Calculated properties

r2SCAN+rVV10 gives Co2(OH)F3 in P-3m1 a magnetization M of 0.00 μ_B/atom.
r2SCAN+rVV10 gives KYS<sub>2</sub> in P6<sub>3</sub>/mmc a magnetization M of 0.00 μ_B/atom.
r2SCAN+rVV10 predicts that GaTaO<sub>4</sub> (gallium orthotantalate) in P-42c has a magnetization M of 0.00 μ_B/atom.
PBEsol predicts that HfVMn<sub>2</sub> in Fm-3m (remark: the magnetic order is undecided) has a magnetization M of 0.12 μ_B/atom.
r2SCAN+rVV10 predicts that Co<sub>2</sub>SeI<sub>2</sub> in I-4m2 has a magnetization M of 0.00 μ_B/atom.
r2SCAN+U gives Mn<sub>2</sub>FeCl<sub>6</sub> in Pnnm a magnetization M of 0.00 μ_B/atom.
r2SCAN+U predicts that LiMoP<sub>2</sub>O<sub>7</sub> in P1 (remark: the magnetic order is undecided) has a magnetization M of 0.27 μ_B/atom.
rev-vdW-DF2 predicts that (S<sub>6</sub>)(NH<sub>3</sub>) in P1 has a magnetization M of 0.00 μ_B/atom.
r2SCAN predicts that Ti<sub>4</sub>AlSnC<sub>2</sub> in P-6m2 has a magnetization M of 0.00 μ_B/atom.
r2SCAN+rVV10 predicts that Rb<sub>2</sub>In<sub>3</sub>Sb<sub>3</sub>Te in Cm has a magnetization M of 0.00 μ_B/atom.
PBE predicts that Cs<sub>3</sub>K<sub>2</sub>NaTe<sub>3</sub> in Amm2 has a magnetization M of 0.00 μ_B/atom.
r2SCAN predicts that B<sub>4</sub>P<sub>2</sub>O<sub>11</sub> in Cm has a magnetization M of 0.00 μ_B/atom.
r2SCANh gives Na<sub>2</sub>SrTiO<sub>4</sub> in I-4 a magnetization M of 0.00 μ_B/atom.
r2SCAN+rVV10 predicts that Sr<sub>2</sub>BrCl<sub>3</sub> in Pn-3m has a magnetization M of 0.00 μ_B/atom.
PBE predicts that SrRh2 in Fd-3m has a magnetization M of 0.00 μ_B/atom.
r2SCAN+rVV10 gives As<sub>2</sub>S<sub>3</sub> (diarsenic trisulfide) in Cm a magnetization M of 0.00 μ_B/atom.
r2SCAN predicts that Na<sub>3</sub>TlF<sub>6</sub> in C2/m has a magnetization M of 0.00 μ_B/atom.
r2SCAN+rVV10 gives Th2OsI2 in R-3m a magnetization M of 0.00 μ_B/atom.
PBE predicts that TiWP<sub>2</sub> in Imm2 has a magnetization M of 0.00 μ_B/atom.
r2SCAN gives LuPtSi in Pnma a magnetization M of 0.00 μ_B/atom.
PBE gives IrSbTe in Pca2<sub>1</sub> a magnetization M of 0.00 μ_B/atom.
r2SCAN gives Mn3Os in I4mm a magnetization M of 0.00 μ_B/atom.
PBE gives hexagonal zirconium ruthenium phosphide a magnetization M of 0.00 μ_B/atom.
r2SCAN predicts that LaLu<sub>2</sub>BiO<sub>6</sub> in Pmc2<sub>1</sub> has a magnetization M of 0.00 μ_B/atom.